Formula  Symmetry  Case  Functional  Lattice constant a [Å]  Lattice constant c [Å]  Density [g/cm³]  Mean distance to the nearest neighbour [Å]  Shortest distance from In to its first shell of neighbours [Å]  Longest distance from In to its first shell of neighbours [Å]
Al2In2P3As  R3m, no. 160  (0001) in-plane biaxial strain of +3%  HSE06 hybrid DFT  4.174  39.27  3.797  2.460  2.556  2.629